DFT results

formula	symmetry	case	method	remark	magnetic moment on the Mn atom [μ_B]
Al2Cu	I4/mcm	pair of Mn atoms, each substituting for Cu,, θ phase structure, 96-site supercell, 2.33 Å apart, on lattice sites 2.40 Å apart, sharing 4 host neighbours, antiparallel moments	r2SCAN	the functionals find different magnetic states	2.58